First-principles data

With optB88-vdW, we obtain for TiHfSrBaO6 (No. 123) (remark: doubtful: it includes the strain energy of another functional's geometry) an enthalpy of formation of -3.69 eV per atom. With GGA-PBEsol, we obtain for a nanosheet of ZrHf3Se7Te (+2.4% in-plane biaxial strain) an E_strain of 9.742 meV per atom and a mean in-plane 2D stress (positive = tensile) of 1.659 N/m.